Simulation summary

compound	symmetry	case	theory	remark	result
ordered Ta0.75Nb0.25N	Imm2, No. 44	-0.5% biaxial strain in the (010) plane	PET-OMat-S (machine-learned potential)	-	energy difference ΔE with respect to the unstrained lattice 1.274 meV atom⁻¹; average in-plane stress (tensile positive) -3.803 GPa
ordered Ti2Ru3BiSb0.5As0.5	Cm, No. 8	-2% biaxial strain in the (001) plane	GGA-PBEsol	-	energy difference ΔE with respect to the unstrained lattice 13.48 meV atom⁻¹; average in-plane stress (tensile positive) -6.410 GPa
VRh	Cmmm	-3% biaxial strain in the (001) plane, other dimensions held	PET-OMat-S (machine-learned potential)	-	energy difference ΔE with respect to the unstrained lattice 42.70 meV atom⁻¹; average in-plane stress (tensile positive) -18.09 GPa
Ba3Au2Zn2P4	P-3m1	-3% biaxial strain in the (0001) plane	GGA-PBEsol	doubtful	energy difference ΔE with respect to the unstrained lattice 16.58 meV atom⁻¹
L12 PdCu3	Pm-3m, No. 221	+0.75% uniaxial strain along [110]	r²SCAN	-	energy difference ΔE with respect to the unstrained lattice 0.284 meV atom⁻¹; uniaxial stress σ (positive in tension) 1.099 GPa
Hg1 Mg2 S2 Te1	P3m1, No. 156	+1% uniaxial strain along [0001]	vdW-DF3-opt1	-	energy difference ΔE with respect to the unstrained lattice 0.409 meV atom⁻¹; uniaxial stress σ (positive in tension) 0.565 GPa
Cr1 Fe1 H1	Pmma, No. 51	+0.75% biaxial strain in the (100) plane	PET-MAD-S 1.6 (machine-learned potential)	-	energy difference ΔE with respect to the unstrained lattice 1.193 meV atom⁻¹; average in-plane stress (tensile positive) 3.325 GPa
NiAs-type NbS	P6_3/mmc, No. 194	-2.25% uniaxial strain along [11-20], other dimensions held	MACE-MPA-0 (machine-learned potential)	-	energy difference ΔE with respect to the unstrained lattice 7.571 meV atom⁻¹; uniaxial stress σ (positive in tension) -7.091 GPa
Mo2 Si2 V1	P4/mbm, No. 127	+1.2% biaxial strain in the (001) plane	PET-MAD-S 1.6 (machine-learned potential)	-	energy difference ΔE with respect to the unstrained lattice 3.747 meV atom⁻¹; average in-plane stress (tensile positive) 3.456 GPa
Cr1 N4 Ti1 W2	P3m1, No. 156	-3.6% biaxial strain in the (0001) plane	CHGNet 0.3.0 (machine-learned potential)	-	energy difference ΔE with respect to the unstrained lattice 32.86 meV atom⁻¹; average in-plane stress (tensile positive) -17.21 GPa
cubic perovskite TlNiF3	Pm-3m, No. 221	-2% biaxial strain in the (110) plane	MACE-MPA-0 (machine-learned potential)	-	energy difference ΔE with respect to the unstrained lattice 4.694 meV atom⁻¹; average in-plane stress (tensile positive) -2.728 GPa
Hf1 S3 Se3 Zr2	R3, No. 146	-1.5% uniaxial strain along [11-20]	PET-MAD-S 1.6+D3(BJ) (machine-learned potential)	-	energy difference ΔE with respect to the unstrained lattice 1.986 meV atom⁻¹; uniaxial stress σ (positive in tension) -1.815 GPa
Cs2 F6 Pt1	P-3m1, No. 164	+1.5% shear strain between [1-100] and [11-20]	GGA-PBEsol	-	energy difference ΔE with respect to the unstrained lattice 0.381 meV atom⁻¹; shearing stress 0.210 GPa
La2CuO4	Cmce	-1.5% uniaxial strain along [010]	PET-MAD-S 1.6 (machine-learned potential)	-	energy difference ΔE with respect to the unstrained lattice 1.609 meV atom⁻¹; uniaxial stress σ (positive in tension) -2.450 GPa
W6NiGa	Pm-3	+1.2% biaxial strain in the (110) plane	PET-MAD-S 1.6 (machine-learned potential)	-	energy difference ΔE with respect to the unstrained lattice 5.271 meV atom⁻¹; average in-plane stress (tensile positive) 4.666 GPa
Al1 Co1 Mn1 Ta1	F-43m, No. 216	+0.8% biaxial strain in the (110) plane	GGA-PBEsol	-	energy difference ΔE with respect to the unstrained lattice 2.148 meV atom⁻¹; average in-plane stress (tensile positive) 3.421 GPa